First-principles data

- Zn₄CdIn₃Ga₄ in I4mm, No. 107: DFT-LDA (remark: doubtful: it includes the strain energy of another functional's geometry) formation energy 0.08 eV/atom
- ordered Mg₀.₅Cd₀.₂₅Zn₀.₂₅Te in I4̄2m, No. 121, In atom occupying a Cd lattice site, 1 in 4: TASK calculated gap between filled and empty levels 0.000 eV
- Y₂VIr₃ in R3̄m, No. 166, W atom occupying a vanadium lattice site, 1 in 4: vdW-DF3-opt2 density of states within about 0.4 eV of the Fermi level 0.584 states/eV per atom
- Pt₅TlP in P4/mmm, No. 123, neutral Tl on the Pt site (11-fold site), 28-atom cell: GGA-PBEsol density of states within about 0.4 eV of the Fermi level 0.338 states/eV per atom
- NiCo₂Ge₂ in Pmma, No. 51, In atom occupying a Ge lattice site (9-fold site), 1 in 12: GGA-PBEsol density of states within about 0.4 eV of the Fermi level 0.765 states/eV per atom
- Yb₉Si₁₃Ge₂ in Cm, No. 8, middle pair: r²SCAN (remark: doubtful) density of states within about 0.4 eV of the Fermi level 3.804 states/eV per atom, interaction energy of the pair (negative for attraction) -0.029 eV
- CoNiInSb in P2₁, No. 4: r²SCAN+rVV10 calculated band gap 0.00 eV
- RuCuAl₃ in I4mm, No. 107, (110) surface, 4.4 Å film: GGA-PBEsol density of states within about 0.2 eV of the Fermi level 0.506 states/eV per atom